First-principles data

When ScYN2 [C2/m] is calculated with r2SCAN (remark: doubtful), the CBM effective mass is 0.23 m_0.
We ran N12 on CdPbBr2I2 [C2/m] and found that its CBM effective mass is 0.36 m_0.
We ran HSE06+D3(BJ) on a sheet of WMo2S5Te [Cm] (3 layers) and found that its CBM effective mass is 0.43 m_0.
We ran LAK on ordered Cd0.5Hg0.5S0.25Se0.75 [Amm2] and found that its CBM effective mass is 0.05 m_0.
When a sheet of C3NH5Br [P-1] (2 layers) is calculated with r2SCAN, the CBM effective mass is 2.36 m_0.
When AuBa2P [R3m] is calculated with r2SCAN+SOC, the CBM effective mass is 0.46 m_0.
When TlHCl2 [P21/m] is calculated with SCAN+rVV10, the CBM effective mass is 0.54 m_0.
When SnMg3SrN4 [Cm] is calculated with optPBE-vdW, the CBM effective mass is 0.19 m_0.
We ran BLYP on Cd3ZnS4 [Cm] and found that its CBM effective mass is 0.14 m_0.
When AgNaTeI6 [R3] is calculated with PBEsol+D3 (remark: doubtful), the CBM effective mass is 1.12 m_0.
We ran LDA on Al6As5N [P31m] and found that its CBM effective mass is 0.13 m_0.
When Sr4SbAsBr2 [I-4m2] is calculated with PBEsol, the CBM effective mass is 0.36 m_0.